Simulation summary

* gold (110) surface, 7.2 Å film: PBEsol+D3(BJ) D(E) averaged from about 0.2 eV below to about 0.2 eV above EF 0.271 states/eV per atom
* TiSiGe [F222]: r²SCAN D(E) averaged from about 0.2 eV below to about 0.2 eV above EF 0.345 states/eV per atom
* WTiO₄ (100) surface [I4̄m2], 5.9 Å film: GGA-PBE D(E) averaged from about 0.2 eV below to about 0.2 eV above EF 0.546 states/eV per atom
* WMoIn2As2 [C2/m]: optB86b-vdW D(E) averaged from about 0.2 eV below to about 0.2 eV above EF 0.703 states/eV per atom
* NiAuSn₂ (112̄0) surface [P3̄m1], 8.4 Å film: LDA D(E) averaged from about 0.2 eV below to about 0.2 eV above EF 0.729 states/eV per atom
* rutile vanadium dioxide [P4₂/mnm]: GGA-PBEsol D(E) averaged from about 0.2 eV below to about 0.2 eV above EF 0.502 states/eV per atom, spin polarization ratio near the Fermi energy 82.19 %, maximum local spin moment 0.794 Bohr magnetons
* rammelsbergite (nickel diarsenide), (100) surface, 11.8 Å film: LDA D(E) averaged from about 0.2 eV below to about 0.2 eV above EF 0.339 states/eV per atom
* B₂CTe [P3m1], freestanding sheet, 1 layer: rev-vdW-DF2 (remark: doubtful: differences from other cells or methods may come from unequal k-meshes, smearings or other settings) D(E) averaged from about 0.2 eV below to about 0.2 eV above EF 0.260 states/eV per atom
* CaMg, (112̄0) surface slab, about 7 Å thick ({110} on the underlying cubic axes), with Sr for the outermost Ca: LDA D(E) averaged from about 0.2 eV below to about 0.2 eV above EF 1.034 states/eV per atom
* PbGeCTe [R3m]: LDA D(E) averaged from about 0.2 eV below to about 0.2 eV above EF 0.239 states/eV per atom, average electron speed at the Fermi level 12.47 10⁵ m/s
* manganese aluminum boride MAB phase (100) surface [Cmmm], 5.7 Å film: GGA-PBEsol D(E) averaged from about 0.2 eV below to about 0.2 eV above EF 0.545 states/eV per atom, spin polarization ratio near the Fermi energy -23.37 %, maximum local spin moment 2.023 Bohr magnetons
* half-Heusler YAuPb (110) surface, 9.5 Å film: GGA-PBE D(E) averaged from about 0.2 eV below to about 0.2 eV above EF 0.481 states/eV per atom
* TaWMo (112̄0) surface [P3m1], 4.5 Å film: GGA-PBE D(E) averaged from about 0.2 eV below to about 0.2 eV above EF 1.224 states/eV per atom
* CoPd (001) surface [C2/m], 17.5 Å film: BLYP D(E) averaged from about 0.2 eV below to about 0.2 eV above EF 1.216 states/eV per atom, spin polarization ratio near the Fermi energy -78.56 %, maximum local spin moment 1.934 Bohr magnetons
* hexagonal close-packed metallic lead: PW91 D(E) averaged from about 0.2 eV below to about 0.2 eV above EF 0.573 states/eV per atom, average electron speed at the Fermi level 10.38 10⁵ m/s
* RuCoNi (010) surface [P2₁/m], 6.4 Å film: vdW-DF D(E) averaged from about 0.2 eV below to about 0.2 eV above EF 1.538 states/eV per atom, spin polarization ratio near the Fermi energy -6.85 %, maximum local spin moment 1.615 Bohr magnetons
* LiAuSn, (10-10) film, about 8 Å thick, with Mg for the outermost Sn: GGA-PBE D(E) averaged from about 0.2 eV below to about 0.2 eV above EF 0.361 states/eV per atom
* ScHf4N5 [I4/m], (001) surface, 9.0 Å film: WC D(E) averaged from about 0.2 eV below to about 0.2 eV above EF 0.295 states/eV per atom
* Ru₂CoNi [Pmmm]: GGA-PBEsol D(E) averaged from about 0.2 eV below to about 0.2 eV above EF 1.249 states/eV per atom, average electron speed at the Fermi level 3.588 10⁵ m/s, spin polarization ratio near the Fermi energy -5.36 %, GH 151.5 GPa, Young's modulus (Voigt–Reuss–Hill average) 387.5 GPa, maximum local spin moment 0.898 Bohr magnetons
* orthorhombic Ag₃Sn (100) surface, 4.8 Å film: WC D(E) averaged from about 0.2 eV below to about 0.2 eV above EF 0.514 states/eV per atom
* BaCu₂As₂ (101) surface [I4/mmm], 3.9 Å film: GGA-PBEsol D(E) averaged from about 0.2 eV below to about 0.2 eV above EF 0.344 states/eV per atom
* CuAl5 [Cmmm], (100) surface, 5.9 Å film: GGA-PBEsol D(E) averaged from about 0.2 eV below to about 0.2 eV above EF 0.432 states/eV per atom
* Zr₂Ti₂NbN₅ (100) surface [C2/m], 4.5 Å film: r²SCAN D(E) averaged from about 0.2 eV below to about 0.2 eV above EF 0.581 states/eV per atom
* RuCuAl₄ (100) surface [I422], 5.9 Å film: r²SCAN D(E) averaged from about 0.2 eV below to about 0.2 eV above EF 0.582 states/eV per atom
* ZrGa₃ (100) surface [I4/mmm], 9.7 Å film: r²SCAN+rVV10 D(E) averaged from about 0.2 eV below to about 0.2 eV above EF 0.545 states/eV per atom
* Y₂Re₂AlSb (010) surface [Amm2], 6.3 Å film: r²SCAN D(E) averaged from about 0.2 eV below to about 0.2 eV above EF 0.646 states/eV per atom
* Cu3Au-type HfRh₃ (111) surface, 4.5 Å film: GGA-PBE D(E) averaged from about 0.2 eV below to about 0.2 eV above EF 1.221 states/eV per atom
* Fe2SeTe [P-6m2], (11-20) surface, 5.8 Å film: PW91 D(E) averaged from about 0.2 eV below to about 0.2 eV above EF 1.013 states/eV per atom, spin polarization ratio near the Fermi energy -37.07 %, maximum local spin moment 1.953 Bohr magnetons
* VMoCo₂Si₂ (100) surface [Pmn2₁], 5.3 Å film: GGA-PBEsol D(E) averaged from about 0.2 eV below to about 0.2 eV above EF 1.211 states/eV per atom
* TiCo₂Mn (110) surface [Fm3̄m], 8.0 Å film: r²SCAN (remark: doubtful) D(E) averaged from about 0.2 eV below to about 0.2 eV above EF 0.577 states/eV per atom, spin polarization ratio near the Fermi energy -15.09 %, maximum local spin moment 3.608 Bohr magnetons
* chromium niobate [I4̄m2]: LDA D(E) averaged from about 0.2 eV below to about 0.2 eV above EF 0.158 states/eV per atom, spin polarization ratio near the Fermi energy 70.28 %, maximum local spin moment 2.285 Bohr magnetons
* Nb [Im-3m], (111) surface, 12.3 Å film: r²SCAN D(E) averaged from about 0.2 eV below to about 0.2 eV above EF 1.052 states/eV per atom